1. NiTe6O13 (space group R-3): r2SCAN+U average spin moment per Ni atom including induced moments 2 μB
2. CaCoN (space group P4/mmm): DFT-r2SCAN average spin moment per Co atom including induced moments 1.28 μB
3. K2Fe(SO4)2·2H2O (space group P-1): r2SCAN+U average spin moment per Fe atom including induced moments 4 μB
4. BaMn2Bi2 (space group I4/mmm): DFT-r2SCAN average spin moment per Mn atom including induced moments 4.65 μB
5. BiTiRuO6 (space group P312): DFT-r2SCAN average spin moment per Ru atom including induced moments 2.89 μB
6. NiAl2S4 (space group R-3m): r2SCAN+rVV10 average spin moment per Ni atom including induced moments 2 μB
7. vanadium monoselenide (VSe) (space group P63/mmc): DFT-r2SCAN average spin moment per V atom including induced moments 2.73 μB
8. (NH4)2NaVF6 (space group C2/m): r2SCAN+U average spin moment per V atom including induced moments 2 μB
9. Ba3CrO5 (space group I4/mcm): r2SCAN+U average spin moment per Cr atom including induced moments 2 μB
10. Ag3RuO3F3 (space group R3): DFT-r2SCAN average spin moment per Ru atom including induced moments 1.98 μB
11. hexagonal perovskite rubidium nickel chloride: r2SCAN+U average spin moment per Ni atom including induced moments 2 μB
12. CoGa2TeO6 (space group C2/c): r2SCAN+U average spin moment per Co atom including induced moments 3 μB